{"formula": "(CH3)2NNH2 adsorbed on the (0001) surface of ruthenium precovered with 1.3 dmpd per nm²", "case": "1.59 nm² cell, dmpd: 2,4-dimethylpentadienyl", "xc": "optB88-vdW//rev-vdW-DF2", "remark": "the same calculation in rev-vdW-DF2 missed its lab check on clean surfaces; the clean surface's cell may differ in width", "change in adsorption energy from the clean surface (positive if weaker) [eV]": 0.22}